Compound	Space group	Case	Theory	Remark	Result
MoBr bound to the (001) face of β-Mo2N terminated by both molybdenum and nitrogen	-	-	rev-vdW-DF2	this method missed its lab check	E_form (ref. Mo(s), HBr(g), H2(g)) -0.44 eV
gas-phase dissociative ionization e⁻ + Zr(tBu)Cl3 → Zr(tBu)Cl2⁺ + Cl + 2 e⁻	-	-	r2SCAN-D4//ωB97X-D3(BJ)	not checked against measurements	minimum energy thermochemically required for the reaction at 0 K 11.60 eV
formation of In(SiCl3)Cl2 from InCl3 and SiCl2 via gas-phase insertion	-	-	PBE0-D3(BJ)//ωB97X-D3(BJ)	-	ΔH_r(T = 298 K) -178.1 kJ/mol
ZnCl2(s)	Pna21	etch reaction ZnCl2(s) + HCOOH(g) → ZnCl(HCOO)(g) + HCl(g)	ωB97M-V//r2SCAN+rVV10	only r2SCAN+rVV10 has a lab check's verdict	total reaction energy per atom removed 2.03 eV